Calculated properties

- SiH₃(ads) on CoSi(100), mixed Co–Si termination, A = 1.17 nm²: r2SCAN+rVV10//rev-vdW-DF2 (remark: not checked against measurements; the slab's lower magnetic state isn't used) mean formation energy per adsorbate (0.9 per nm², against SiH4(g) and H2(g)) -1.45 eV, mean formation energy per adsorbate (1.7 per nm², against SiH4(g) and H2(g)) -1.49 eV, mean formation energy per adsorbate (3.4 per nm², against SiH4(g) and H2(g)) -1.50 eV, mean formation energy per adsorbate (4.3 per nm², against SiH4(g) and H2(g)) -1.46 eV, mean formation energy per adsorbate (5.1 per nm², against SiH4(g) and H2(g)) -1.45 eV, mean formation energy per adsorbate (6.0 per nm², against SiH4(g) and H2(g)) -1.20 eV
- free-electron attachment to gas-phase Ir(NO) producing the atomic iridium anion and neutral NO: r2SCAN-D4//ωB97X-D3(BJ) (remark: not checked against measurements; includes a large, rough spin-orbit shift) thermochemical threshold energy at 0 K 1.59 eV
- reaction MoH2(EtCp)2* → MoH2(EtCp)* + (EtCp)* on Mo(110): harmonic transition-state theory on rev-vdW-DF2 (remark: this method missed its lab check on barriers; it probably has a faster way to split) log10 of the forward rate constant in s⁻¹ (200 °C) 8.8, log10 of the forward rate constant in s⁻¹ (300 °C) 9.5, log10 of the forward rate constant in s⁻¹ (400 °C) 10.0, log10 of the backward rate constant in s⁻¹ (300 °C, per site at unit coverages) 5.9, log10 of the reaction probability per collision from the gas (300 °C) 0.0
- alpha-quartz SiO₂ (space group P3₂21, no. 154), (Oᵢ–Hᵢ) defect complex, spin-polarized, total moment 0 μB at charge state +1 and 1 μB at charge state 0, not the lowest-energy structure but a metastable one at charge state 0: DD-r2SCAN mass-weighted displacement ΔQ between the charge states (+1/0) 4.66 amu^½ Å, largest displacement of an atom between the charge states (+1/0) 0.60 Å
- Ru (space group P6₃/mmc, no. 194), free-standing [21̄1̄0] nanowire (d = 0.62 nm), 6 atoms/cell: r²SCAN (remark: this method missed its lab check on elements' work functions; magnetic here, unlike the bulk, perhaps spuriously) work function 4.34 eV
- β-Si₃N₄, Oᵢ, -2 charge state, 1 × 10²⁰ defects per cm³, excluding scattering by free carriers, isotropic average: HSE06 (partly with r2SCAN force constants) + T-matrix and Boltzmann transport (remark: the same calculation in r2SCAN missed its lab check on dopants that give free carriers; the defect's scattering is probably a little low; this method makes the pure crystal's conductivity far too high) lattice thermal conductivity at 200 K 171 W/(m K), lattice thermal conductivity at 400 K 84.8 W/(m K), lattice thermal conductivity at 600 K 58.0 W/(m K)
- InGaZnO₄ (space group P2/m, no. 10), Zn_In, ordered cation arrangement, at the In site with 6 O nearest neighbours, mean distance 2.19 Å, net magnetization 2 μB in charge state +1 and 1 μB in charge state 0: HISS (remark: one vibration describes it poorly; such values missed their lab check) effective phonon energy (charge +1, along the +1/0 configuration coordinate) 24 meV, Huang Rhys factor (charge 0, from the geometry of charge +1) 65, effective phonon energy (charge 0, along the +1/0 configuration coordinate) 23 meV, emission width at 0 K (electron capture at charge +1) 0.36 eV
- SiCl(a) → Cl(a) + Si(a) dissociation step on the Si-terminated (112) facet of tetragonal MoSi₂: harmonic transition-state theory on RPBE//rev-vdW-DF2 (remark: the saddle has no imaginary mode on a rigid slab; the saddle is mainly another motion than the bond's breaking) log10 of the backward rate constant in s⁻¹ (300 °C, per site at unit coverages) 4.0
- amorphous HfO₂ surface with an OH density of 6.7 nm⁻², acetylacetone (enol) adsorbed, lateral cell area 1.19 nm², under 10 Pa of gas: transition-state theory on HSE06-D3(BJ)//r2SCAN+rVV10 (remark: not checked against measurements; one patch of a glass that a learned potential made) log10 of the equilibrium fractional coverage by the intact molecule, ignoring reactions (250 °C) -0.9
- initially bare Si0.5Ge0.5(100), with buckled dimers (p(2×2)), after adsorbing 3.3 HCl per nm², reaction HCl(g) → HCl(surface, split or whole), 1.23 nm² cell: RPBE//r2SCAN+rVV10 (remark: r2SCAN+rVV10 missed its lab check on metals; one random arrangement of the alloy) mean reaction energy (from zero up to this coverage) -1.86 eV, mean reaction energy (from 1.6 per nm² up to this coverage) -1.91 eV
- reaction Ta((CH3)3CN)(N(CH3)2)3* → Ta(N(CH3)2)3* + (CH3)3CN* on Si-terminated TaSi2(10-12): rev-vdW-DF2 (remark: this method puts whole depositions too far uphill) reaction energy (each species adsorbed separately) -1.43 eV
- aqueous [SrF(H2O)7]⁺, distorted square antiprismatic, singlet: B3LYP-D4/C-PCM with no outer waters O-H bond length of the most positive H 0.970 Å, zero-point energy 430.2 kJ/mol, coordination number of Sr 8
- Hf₃Ni₂Si₃ (space group Cmcm, no. 63), r2SCAN-relaxed structure, a < b < c: r2SCAN+SOC ballistic conductance per area (across the (111) plane) 0.344 ×10¹⁵ S/m²
- 4H-SiC, (Hᵢ–O_C) defect complex, 4H polytype, charge -1, C1 symmetry, local vibrational mode: the highest of 4: r²SCAN isotope shift of the harmonic wavenumber (D in place of the defect's H) -535.6 cm-1, harmonic H/D wavenumber ratio (D in place of the defect's H) 1.394
- aqueous [In(C6H4O2)(H2O)4]⁺, octahedral, singlet, ligand bound by 2 phenolic O; ligand, in any protonation state: catecholate: ωB97M-V/SMD//B3LYP-D4 with 12 explicit outer waters total intrinsic atomic orbital charge on the outer waters 0.41 e
- chlorine adatom on CO-precovered rhodium (111) (7.9 × 10¹⁴ CO per cm²), A = 1.01 nm²: rev-vdW-DF2 net Bader charge on the adsorbate -0.31 e, work function change on adsorption -0.39 eV, highest harmonic wavenumber of the adsorbate 235 cm-1